tetragonal scheelite bismuth vanadate by r²SCAN -> vibrational free energy (50 K) 64 meV/atom, vibrational free energy (100 K) 61 meV/atom, vibrational free energy (200 K) 48 meV/atom, vibrational free energy (298 K) 28 meV/atom, vibrational free energy (600 K) -71 meV/atom, vibrational free energy (1000 K) -258 meV/atom